Calculated properties

Task: estimate the HSE06 result for a Hg dopant on an Al site (site 1 of 3) in MgLa2Zn3Al4 in C222 (1 out of 12).
Answer: DOS within ~0.4 eV of EF 0.286 states/eV per atom

Task: estimate the vdW-DF-C09 result for an Ir2RhCo3(11-20) slab in P3m1 (6.6 Å thick film) (remark: doubtful: it includes the strain energy of another functional's geometry).
Answer: surface energy 3.3 J m-2

Q: What does r2SCAN give for a neutral I vacancy in a sheet of CuI (36-atom cell)?
A: The electron affinity is 5.0 eV.

Q: What does PBEsol+DMFT give for a film, in (001) orientation, of Fe2Pt (thickness: approx. 11 Å)?
A: The maximum long-time d-shell magnetic moment in the paramagnetic phase is 2.624 Bohr magnetons and the largest instantaneous d-shell magnetic moment is 2.837 Bohr magnetons.

Q: What does r²SCAN+SOC give for a Nb dopant on a Ta site (11-fold site) in TaRuB in Pmma (1 out of 12) (remark: doubtful: the cells may differ in a second way, such as a distortion that only some of them made, so their differences needn't come from the stated change)?
A: The substitution energy E_sub is 0.1 eV.

Q: What does r2SCAN give for Ga3Al3N5P in Cm?
A: The lattice parameter along the a axis is 12.13 Å, the b is 3.258 Å and the c-axis lattice parameter is 7.711 Å.

Q: What does PBEsol give for Y3Cu4Zn2 in C2/m?
A: The DOS within ~0.2 eV of EF is 0.655 states/eV per atom, the shear modulus (VRH average) is 23.42 GPa, the Young's modulus (Voigt–Reuss–Hill average) is 64.33 GPa, the Hill-averaged Poisson ratio is 0.373, the longitudinal acoustic velocity (polycrystalline average) is 4.159 km s⁻¹ and the isotropic aggregate VS is 1.871 km s⁻¹.

Task: estimate the r2SCAN result for a NbAsO5(1 0 0) slab in P4/n (6.6 Å thick film).
Answer: electron affinity 5.2 eV

Task: estimate the LDA result for a Sn dopant on a Zn site (6-fold site) in tetragonal Zn2TiO4 (1 out of 8) (remark: doubtful: the moment doesn't fit the electron count, so bands are partly filled on this k-mesh).
Answer: total spin magnetic moment of the cell 1.16 Bohr magnetons and maximum spin magnetic moment on a single atom 0.480 Bohr magnetons

Task: estimate the r2SCAN result for the neutral Sc vacancy (11-fold site) in Sc4RhNi2 in R-3m (vs. pure elements, 28 atoms/cell).
Answer: energy of formation 1.8 eV

Q: What does HSE12 give for a neutral Ta vacancy (site 3 of 5) in Ta5VC3 in P3m1 (36-atom cell)?
A: The DOS within ~0.4 eV of EF is 0.221 states/eV per atom.

Q: What does SevenNet-0 (machine-learned potential) give for neutral interstitial N in Ir3InAl2 in P4/mmm (vs. pure elements, 24 atoms/cell)?
A: The energy of formation is 2.6 eV.

Q: What does PBEsol give for a Re dopant on a Ta site in rock-salt TaC (1 out of 16) (remark: doubtful)?
A: The substitution energy E_sub is 2.8 eV.

Q: What does rev-vdW-DF2 give for ZrNi4P2 in P42/mnm (remark: doubtful: the average over energy may be far from the value at the Fermi level itself, and can even change the other way)?
A: The DOS within ~0.4 eV of EF is 0.709 states/eV per atom.

Task: estimate the HSE06 result for Nb2Rh2InSb in I-42d.
Answer: computed maximum gap around the Fermi energy 0.876 eV and computed E_LUMO − E_HOMO 0.876 eV

Task: estimate the PBEsol result for PdCu4 in C2/m (remark: doubtful: it relaxed to a cell whose proportions differ from the given one's by over 8%).
Answer: stiffness matrix element C33 212.3 GPa, stiffness matrix element C44 84.38 GPa, Hill-averaged Poisson ratio 0.358, longitudinal acoustic velocity (polycrystalline average) 5.005 km s⁻¹, isotropic aggregate VS 2.353 km s⁻¹ and Debye temperature derived from elastic moduli 344.1 K

Task: estimate the PET-OMat-S+D3(BJ) (machine-learned potential) result for Sn2PtS6 in R-3 (remark: doubtful: it relaxed to a cell whose proportions differ from the given one's by over 8%).
Answer: bulk modulus B0 40 GPa

Task: estimate the r²SCAN+SOC result for Sb substituting for Ge (next to 3 Ge and 1 Sn) in Sn3Ge2 in Cm (1 in 12).
Answer: DOS within ~0.4 eV of EF 0.129 states/eV per atom

Task: estimate the HSE06 result for neutral interstitial Ar in Cs2TaOCl5 in I4mm (36 atoms/cell).
Answer: computed maximum gap around the Fermi energy 4.119 eV and computed E_LUMO − E_HOMO 4.119 eV

Task: estimate the PBEsol result for AcBr2I in Cmcm.
Answer: harmonic mean of the directional hole effective masses 0.712 m₀, shear modulus (VRH average) 16.31 GPa, Young's modulus (Voigt–Reuss–Hill average) 42.00 GPa, Hill-averaged Poisson ratio 0.288 and longitudinal acoustic velocity (polycrystalline average) 2.907 km s⁻¹

Q: What does SevenNet-l3i5 (machine-learned potential) give for Ba3SrPt8Ge2Sb6 in Fmm2?
A: The frequency of the highest optical mode at Γ in the computed cell is 170.1 cm-1.

Task: estimate the r2SCAN result for neutral interstitial H in In2S3 in Cm (35 atoms/cell).
Answer: maximum displacement of a host atom from its unrelaxed position 0.305 Å

Task: estimate the HSE06 result for a neutral Mn-on-Cu antisite (4-fold site) in Mn3Cu3Se8 in R-3m (28-atom cell).
Answer: total spin magnetic moment of the cell 22 Bohr magnetons and maximum spin magnetic moment on a single atom 4.265 Bohr magnetons

Task: estimate the r2SCAN result for a CaMg2Ir(0 1 0) slab in Cmcm (10.2 Å thick film) (remark: doubtful).
Answer: DOS within ~0.2 eV of EF 0.483 states/eV per atom